formula  space group  case  functional  remark  result
Rb2Zn2OS2  C2/m  neutral S vacancy (V_S), 28-atom host supercell  hybrid DFT (HSE06)  -  theoretical maximum gap around the Fermi energy 1.982 eV; theoretical highest occupied to lowest unoccupied eigenvalue gap 1.982 eV
Y3PdCu2  P4/mmm  (110) face, 4.9 Å thick film  rVV10  -  N(E) within ~0.2 eV of E_F 0.984 states/eV per atom
Ni2As  Fm-3m  Pt substituting for Ni, 1 in 16  DFT (r2SCAN)  -  N(E) within ~0.4 eV of E_F 0.781 states/eV per atom
Hf6NiTe2  P31m  neutral Te interstitial, 27-atom cell  r²SCAN+rVV10  -  N(E) within ~0.4 eV of E_F 0.671 states/eV per atom
Zr4InN3  P63/mmc  neutral In self-interstitial (In_i), 48-atom host supercell  BEEF-vdW  -  N(E) within ~0.4 eV of E_F 0.336 states/eV per atom
TbScGe  I4/mmm  (001) face, 7.7 Å thick film  HSE12s  doubtful: it includes the strain energy of another functional's geometry  surface formation energy 0.95 J/m^2
ordered Cs0.5Rb0.5Na2As0.25P0.75  Fmm2  -  DFT-PBEsol  -  atomic volume 30.7 Å3/atom
ZrPt6Ag  P4/mmm  neutral Pt-on-Ag antisite, 32-atom cell, from the pure elements  DFT (r2SCAN)  -  defect formation energy 0.06 eV